Computed values

crystal & functional & reaction energy ΔE [eV] \\
\hline
the reaction of HF with F2Si in an H-capped Si3O3 ring & CCSD(T) (PySCF, jul-cc-pV(D+d)Z) & -0.432 \\
CO2 release from (H3C)3Si-OCOF & CCSD(T) at the basis limit & -0.932 \\
COF2 exchanging with H3Si-OH & MP2 (PySCF) & -0.793 \\